DFT results

C13H8N3O7Re [P-1] by r²SCAN+rVV10 => dNN(Re–C) 1.89 Å
Hf-Ni-Al compound HfNi₆Al [P4/mmm] by r²SCAN => dNN(Ni–Al) 2.47 Å, Ni–Ni nearest-neighbor distance 2.47 Å, dNN(Hf–Ni) 2.58 Å
ZnCrIrO₆ (zinc chromium iridium oxide) [P4₂nm] by r²SCAN => dNN(Cr–O) 1.87 Å, dNN(Ir–O) 1.90 Å, dNN(Zn–O) 2.01 Å
Sr₆Sn₂NSe [Fm3̄m] by r²SCAN+rVV10 => dNN(Sr–N) 2.55 Å, dNN(Sr–Se) 2.92 Å, dNN(Sr–Sn) 3.87 Å
ordered Hf₀.₅Ti₀.₅Cl₃ [P3̄1c] by r²SCAN+U+rVV10 => dNN(Hf–Cl) 2.46 Å, dNN(Ti–Cl) 2.55 Å
C₂H₂Cl₂Cu₂N₃ [Pnna] by r²SCAN+rVV10 => dNN(C–H) 1.08 Å, dNN(C–N) 1.32 Å, dNN(Cu–N) 1.91 Å, dNN(Cu–Cl) 2.22 Å
CsNaWBr₆ (cesium sodium tungsten bromide) [P3̄1c] by r²SCAN+U+rVV10 => dNN(W–Br) 2.56 Å, dNN(Na–Br) 2.90 Å, dNN(Cs–Br) 3.56 Å
Y3Zn4Ga2 [C2/m] by r²SCAN => Zn–Zn nearest-neighbor distance 2.49 Å, dNN(Zn–Ga) 2.53 Å, dNN(Y–Zn) 3.07 Å, dNN(Y–Ga) 3.09 Å
Heusler Co₂HfSn [Fm3̄m] by r²SCAN => dNN(Co–Hf) 2.69 Å, dNN(Co–Sn) 2.69 Å
IrGa₂Ge (iridium gallium germanide) [Cmcm] by r²SCAN => Ga–Ga nearest-neighbor distance 2.45 Å, dNN(Ir–Ge) 2.52 Å
Ca₈N (calcium nitride) [Fm3̄m] by r²SCAN => dNN(Ca–N) 2.49 Å, Ca–Ca nearest-neighbor distance 3.52 Å
Mg-Ni-Pt compound Mg₈Ni₂Pt [C2/m] by r²SCAN => dNN(Mg–Ni) 2.60 Å, dNN(Mg–Pt) 2.69 Å
Ti-Mn-Al compound Ti₃Mn₄Al [P4/mmm] by r²SCAN => dNN(Ti–Mn) 2.63 Å, dNN(Mn–Al) 2.66 Å
Cu3Ag7 [Cm] by r²SCAN => Cu–Cu nearest-neighbor distance 2.51 Å, dNN(Cu–Ag) 2.63 Å, Ag–Ag nearest-neighbor distance 2.83 Å
Ta-Cu-Zn-Ga compound TaCuZnGa [Pmmm] by r²SCAN => dNN(Cu–Zn) 2.69 Å, dNN(Ta–Ga) 2.69 Å
Ta-Ni-Cu compound TaNi₅Cu₂ [I4/mmm] by r²SCAN => dNN(Ni–Cu) 2.47 Å, Ni–Ni nearest-neighbor distance 2.54 Å, dNN(Ta–Ni) 2.54 Å
FrYCdS₃ (francium yttrium cadmium sulfide) [Cmcm] by r²SCAN+rVV10 => dNN(Cd–S) 2.48 Å, dNN(Y–S) 2.78 Å, dNN(Fr–S) 3.56 Å
BaPbF4 [P4/mmm] by r²SCAN => dNN(Pb–F) 2.59 Å, dNN(Ba–F) 2.66 Å
RbLiHfSe₃ (rubidium lithium hafnium selenide) [P2₁/m] by r²SCAN+rVV10 => dNN(Li–Se) 2.48 Å, dNN(Hf–Se) 2.58 Å, dNN(Rb–Se) 3.40 Å
CsTlCdBr₄ (cesium thallium cadmium bromide) [P2₁/m] by r²SCAN+rVV10 => dNN(Cd–Br) 2.56 Å, dNN(Tl–Br) 3.26 Å, dNN(Cs–Br) 3.51 Å
Rb₃TaF₈ (rubidium tantalum fluoride) [P6₃mc] by r²SCAN => dNN(Ta–F) 1.95 Å, dNN(Rb–F) 2.79 Å
RbGdTeS [R3m] by r²SCAN+rVV10 => dNN(Gd–S) 2.83 Å, dNN(Gd–Te) 3.09 Å, dNN(Rb–S) 3.38 Å
Lu₃HgN (lutetium mercury nitride) [Pm3̄m] by r²SCAN => dNN(Lu–N) 2.32 Å, dNN(Lu–Hg) 3.28 Å
Cs4USe4 [I-42m] by r²SCAN+rVV10 => dNN(U–Se) 2.69 Å, dNN(Cs–Se) 3.60 Å